{"formula": "Ga vacancy near the Al2O3/Ga-terminated GaAs(001) interface", "case": "9.0 Å into the GaAs from interface 2, the lower cation-terminated (001) face of GaAs against Al2O3, at a site bonded to 4 As", "xc": "HSE", "remark": "one site in one model; this method missed its lab check", "-2/-3 CTL relative to the GaAs VBM [eV]": 0.74, "thermodynamic transition level (-2/-3), energy below the conduction band edge of GaAs [eV]": 0.51, "trap energy ET − EV for the -2/-3 transition, with respect to the a-Al2O3 valence band [eV]": 3.55, "conduction band minimum of amorphous Al2O3 minus the (-2/-3) charge transition level [eV]": 1.89}